Q: What does DFT-PBEsol give for Li5HF4 in R-3m?
A: The elastic constant C13 is 23.30 GPa, the elastic constant C33 is 141.6 GPa, the elastic constant C44 is 44.22 GPa, the Poisson's ratio (Hill average) is 0.189, the longitudinal speed of sound in a polycrystal is 7.489 km/s and the transverse speed of sound in a polycrystal is 4.637 km/s.